Computed values

[GGA-PBEsol] (1 0 0) ordered RuGe0.5Si0.5 surface (P21, No. 4), 14.4 Å thick film: WF = 4.74 eV
[GGA-PBEsol] VNbC2 (P-6m2), (11-20) surface, 4.4 Å film: WF = 3.83 eV
[GGA-PBE] (10-10) hcp yttrium surface (P63/mmc, No. 194), 6.2 Å thick film: WF = 3.19 eV; vs expt.: Y (hcp, P63/mmc): work function = 3.1 eV (polycrystal)
[optB88-vdW] (1 1 0) YPbPS surface (P4/mmm, No. 123), 11.5 Å thick film: WF = 3.55 eV
[PBE+D3(BJ)] (1 1 0) rock-salt lutetium monosulfide surface (Fm-3m, No. 225), 5.6 Å thick film: WF = 3.12 eV
[PBE+D3] (11-20) TlAuP2 surface (R3m, No. 160), 4.0 Å thick film: WF = 5.01 eV
[GGA-PBEsol] TaNbC2 (P-6m2), (11-20) surface, 7.4 Å film: WF = 4.17 eV
[GGA-PBEsol] (11-20) CoCu3Al2 surface (R-3m, No. 166), 5.8 Å thick film: WF = 4.50 eV
[r²SCAN] (1 1 0) CsCl-type SiCo surface, 13.8 Å thick film (remark: doubtful): WF = 4.84 eV; vs expt.: SiCo (P213): work function = 4.87 eV (polycrystal)
[GGA-PBEsol] (1 0 0) YRu2Si2 surface (I4/mmm, No. 139), 8.3 Å thick film: WF = 4.48 eV
[GGA-PBE] L12 AuCu3 (Pm-3m), (111) surface, 12.9 Å film: WF = 4.46 eV
[BLYP] (10-10) RuNi2Si6 surface (P-3m1, No. 164), 13.3 Å thick film: WF = 4.29 eV
[GGA-PBEsol] (11-20) Re3N surface (P-6m2, No. 187), 7.0 Å thick film: WF = 4.82 eV
[LDA] (0001) Li3Ga2 surface (R-3m, No. 166), 9.2 Å thick film: WF = 4.19 eV
[LDA] Pt2GeSi (Pmn21), (100) surface, 5.4 Å film: WF = 5.04 eV
[LDA] SrSi2 (P4132), (001) surface, 4.9 Å film: WF = 3.15 eV
[GGA-PBE] hcp Ru (P63/mmc), (0001) surface, 6.4 Å film: WF = 4.99 eV; vs expt.: work function = 5.52 eV (single crystal, (0001) face, photoemission)
[GGA-PBE] (1 1 0) Li2CuGe surface (F-43m, No. 216), 6.4 Å thick film: WF = 3.88 eV
[GGA-PBEsol] TaSnTe4 (P2/m, No. 10), two-dimensional structure, 1L: WF = 5.04 eV
[r²SCAN] (1 1 0) CoNiGeSi surface (Pmm2, No. 25), 8.9 Å thick film: WF = 4.84 eV
[r²SCAN+D3(BJ)] Sc2Ta2GaAs (F222), (110) surface, 4.5 Å film: WF = 3.84 eV
[LDA] CoNiGeSi3, (11-20) film, about 8 Å thick, with Ir for the outermost Co: WF = 5.03 eV
[GGA-PBEsol] (1 0 0) Nb4CN2 surface (I-4m2, No. 119), 4.4 Å thick film: WF = 3.36 eV
[r²SCAN] (1 1 0) B20 nickel monosilicide surface, 9.5 Å thick film: WF = 4.82 eV; vs expt.: NiSi (Pnma): work function = 4.82 eV